Calculated properties

* ZnSbF$_{7}$ (Imma), hole carriers: r2SCAN with spin–orbit coupling thermopower S with 1e+18 carriers/cm³ at 600 K 710 uV/K, thermopower S with 1e+19 carriers/cm³ at 600 K 512 uV/K, thermopower S with 1e+20 carriers/cm³ at 600 K 316 uV/K, thermopower S with 1e+21 carriers/cm³ at 600 K 133 uV/K
* Rb2S3 (Cmc21), electrons: r2SCAN with spin–orbit coupling thermopower S with 1e+18 carriers/cm³ at 600 K -578 uV/K, thermopower S with 1e+19 carriers/cm³ at 600 K -381 uV/K, thermopower S with 1e+20 carriers/cm³ at 600 K -194 uV/K, thermopower S with 1e+21 carriers/cm³ at 600 K -56 uV/K
* Ga2MoO6 (P42/mnm), holes: HSE06 with spin–orbit coupling thermopower S with 1e+18 carriers/cm³ at 600 K 652 uV/K, thermopower S with 1e+19 carriers/cm³ at 600 K 454 uV/K, thermopower S with 1e+20 carriers/cm³ at 600 K 260 uV/K, thermopower S with 1e+21 carriers/cm³ at 600 K 99 uV/K
* Ge$_{3}$AsP$_{2}$ (C2/m), electrons as charge carriers: r2SCAN with spin–orbit coupling (remark: The undoped crystal's own electrons and holes change the coefficient by 10 μV/K or more up to 10¹⁹ per cm³ at 900 K, and the second set's often at heavier doping and lower temperature too. Those values hang on the gap, and on giving electrons and holes the same relaxation time. r2SCAN usually makes a gap too narrow. HSE06 gives these bands a gap of 1.07 eV) thermopower S with 1e+18 carriers/cm³ at 600 K -620 uV/K, thermopower S with 1e+19 carriers/cm³ at 600 K -428 uV/K, thermopower S with 1e+20 carriers/cm³ at 600 K -251 uV/K, thermopower S with 1e+21 carriers/cm³ at 600 K -117 uV/K
* NaLa$_{2}$(CO$_{3}$)$_{3}$F (P-6m2), electrons as charge carriers: r2SCAN with spin–orbit coupling (remark: The electrons are so heavy that they may hop rather than move in bands, which the calculation assumes) thermopower S with 1e+18 carriers/cm³ at 600 K -762 uV/K, thermopower S with 1e+19 carriers/cm³ at 600 K -564 uV/K, thermopower S with 1e+20 carriers/cm³ at 600 K -366 uV/K, thermopower S with 1e+21 carriers/cm³ at 600 K -174 uV/K
* C$_{6}$H$_{12}$O$_{14}$P$_{2}$Zn (P-1), electrons as charge carriers: HSE06 with spin–orbit coupling thermopower S with 1e+18 carriers/cm³ at 600 K -727 uV/K, thermopower S with 1e+19 carriers/cm³ at 600 K -528 uV/K, thermopower S with 1e+20 carriers/cm³ at 600 K -329 uV/K, thermopower S with 1e+21 carriers/cm³ at 600 K -123 uV/K
* Y$_{2}$VO$_{4}$(PO$_{4}$) (I-4m2), electrons as charge carriers: HSE06 with spin–orbit coupling thermopower S with 1e+18 carriers/cm³ at 600 K -656 uV/K, thermopower S with 1e+19 carriers/cm³ at 600 K -458 uV/K, thermopower S with 1e+20 carriers/cm³ at 600 K -264 uV/K, thermopower S with 1e+21 carriers/cm³ at 600 K -97 uV/K
* C$_{6}$H$_{6}$CdN$_{4}$O$_{4}$ (P-1), hole carriers: r2SCAN with spin–orbit coupling (remark: The holes are so heavy that they may hop rather than move in bands, which the calculation assumes) thermopower S with 1e+18 carriers/cm³ at 600 K 728 uV/K, thermopower S with 1e+19 carriers/cm³ at 600 K 530 uV/K, thermopower S with 1e+20 carriers/cm³ at 600 K 331 uV/K, thermopower S with 1e+21 carriers/cm³ at 600 K 126 uV/K